First-principles data

Calculations on Cd$_3$S$_2$Se [Fdd2] with ωB97X yield a calculated widest gap in the density of states around E$_F$ of 6.190 eV and a calculated electronic gap between occupied and empty levels of 6.190 eV.